{"formula": "Al2InScO6", "sg": "P-3m1", "xc": "HSE", "E_form [eV/atom]": -2.90}
{"formula": "Hg3Zn3Se5Te", "sg": "P3m1", "xc": "revTPSS", "remark": "doubtful: it includes the strain energy of another functional's geometry", "E_form [eV/atom]": -0.32}
{"formula": "W3C2", "sg": "R-3c", "xc": "MACE-MPA-0 (machine-learned potential)", "E_form [eV/atom]": -0.05}
{"formula": "Cu4Mo", "sg": "R-3m", "xc": "BEEF-vdW", "E_form [eV/atom]": 0.16}
{"formula": "Ir2LaSiAs", "sg": "I4mm", "xc": "MS-PBEl", "E_form [eV/atom]": -0.86}
{"formula": "Y6Sb3TeSe2", "sg": "C2/m", "xc": "r²SCAN", "E_form [eV/atom]": -1.66}
{"formula": "AlScY2O6", "sg": "C2/m", "xc": "r2SCAN+D3(BJ)-ATM", "E_form [eV/atom]": -3.74}
{"formula": "Na2YScS4", "sg": "P-3m1", "xc": "PET-OMat-S (machine-learned potential)", "E_form [eV/atom]": -1.78}
{"formula": "MnNi", "sg": "R-3m", "xc": "GGA-PBEsol", "E_form [eV/atom]": 0.00}
{"formula": "BiSnAu", "sg": "F-43m", "xc": "RPA@r2SCAN", "E_form [eV/atom]": 0.02}
{"formula": "Nb3B4", "sg": "Immm", "xc": "r2SCAN-L", "E_form [eV/atom]": -0.77}
{"formula": "Lu2SSe2", "sg": "Immm", "xc": "r²SCAN", "E_form [eV/atom]": -2.15}
{"formula": "ZrHf2C3", "sg": "I4/mmm", "xc": "BEEF-vdW", "E_form [eV/atom]": -0.98}
{"formula": "perovskite AlTi3C", "xc": "HSE", "remark": "doubtful: it includes the strain energy of another functional's geometry", "E_form [eV/atom]": -0.69}
{"formula": "HgZnSeTe", "sg": "R3m", "xc": "r²SCAN", "E_form [eV/atom]": -0.42}
{"formula": "PbHgAg2Se2Te2", "sg": "Fmm2", "xc": "LDA", "E_form [eV/atom]": -0.07}
{"formula": "BaAgP", "sg": "P63/mmc", "xc": "LDA", "E_form [eV/atom]": -0.78}
{"formula": "Cu2SrS2", "sg": "I4/mmm", "xc": "GGA-PBEsol", "E_form [eV/atom]": -0.96}
{"formula": "ZnAgCd2", "sg": "P4mm", "xc": "PET-MAD-S 1.6 (machine-learned potential)", "remark": "doubtful: it relaxed to a cell whose proportions differ from the given one's by over 8%", "E_form [eV/atom]": -0.01}
{"formula": "Al3P2N", "sg": "P-4m2", "xc": "vdW-DF-cx", "E_form [eV/atom]": -0.77}
{"formula": "HgP2", "sg": "Pna21", "xc": "PET-OMat-S+D3(BJ) (machine-learned potential)", "E_form [eV/atom]": 0.08}
{"formula": "ZnLiSeCl", "sg": "R3m", "xc": "rSCAN", "remark": "doubtful: it includes the strain energy of another functional's geometry", "E_form [eV/atom]": -1.38}
{"formula": "Na2TeO4", "sg": "I-42m", "xc": "r²SCAN", "E_form [eV/atom]": -1.42, "experiment": "Na2TeO4 (phase not stated): formation enthalpy -313 kcal/mol (298 K)"}
{"formula": "CdLaLuSiO6", "sg": "R3", "xc": "WC", "E_form [eV/atom]": -2.86}
{"formula": "Sn2Pb2In4K3Rb", "sg": "I4mm", "xc": "GGA-PBEsol", "E_form [eV/atom]": -0.22}
{"formula": "CrTi2Mg", "sg": "P4/mmm", "xc": "r²SCAN", "E_form [eV/atom]": 0.13}
{"formula": "Mg4SiSn", "sg": "P4/mmm", "xc": "HSE", "E_form [eV/atom]": -0.20}
{"formula": "CuAgRb2Te2", "sg": "P-6m2", "xc": "mBEEF", "E_form [eV/atom]": -0.74}
{"formula": "AlMgLiO3", "sg": "Imm2", "xc": "r²SCAN", "E_form [eV/atom]": -2.99}
{"formula": "GaZnAg2", "sg": "Cmmm", "xc": "r²SCAN", "E_form [eV/atom]": 0.04}
{"formula": "Pb6S5", "sg": "C2/m", "xc": "revTPSS", "remark": "doubtful: it includes the strain energy of another functional's geometry", "E_form [eV/atom]": -0.42}
{"formula": "Nb2Hf", "sg": "P-62m", "xc": "GAM", "E_form [eV/atom]": 0.27}